Task: estimate the DFT (r2SCAN) result for Cs4IrS4 (C2/m) (uniaxial strain ε = -1.5% along [100]) (remark: not the ground state).
Answer: net moment 0.3 μB per atom

Q: What does DFT (LDA) give for NpAsTe (P4/nmm) (+3% uniaxial strain along [001])?
A: The net moment is 1.2 μB per atom.

Q: What does mBEEF give for Ba3IrO6 (C2/m) (+1.2% biaxial strain in the (010) plane)?
A: The net moment is 0.3 μB per atom.

Task: estimate the DFT (r2SCAN) result for Fe7Co (Fm-3m).
Answer: net moment 2.7 μB per atom

Q: What does DFT (PBEsol) give for Fe2AlGe (Pmmm) (P4/mmm site ordering, fraction of unlike pairs = 33%)?
A: The net moment is 0.0 μB per atom.

Q: What does HSEsol give for TaCoPd6 (P-6m2)?
A: The net moment is 0.3 μB per atom.

Task: estimate the DFT (r2SCAN) result for CsFeF6 (R-3).
Answer: net moment 0.4 μB per atom

Q: What does hybrid DFT (HSE06) give for ScPtCo2 (P4/mmm) (↑↑↓↓ spin order)?
A: The net moment is 0.0 μB per atom.

Q: What does vdW-DF2 give for TiCo7 (Fm-3m) (biaxially strained by -1.5% in the (001) plane)?
A: The net moment is 0.9 μB per atom.

Q: What does SCAN give for KMnCl3 (Pm-3m) (at 4 GPa)?
A: The net moment is 0.0 μB per atom.

Q: What does HISS give for Mg4NiRhCo2Sb4 (I222)?
A: The net moment is 0.3 μB per atom.

Q: What does DFT (r2SCAN) give for Co2Ni2GeSi (P4mm)?
A: The net moment is 0.3 μB per atom.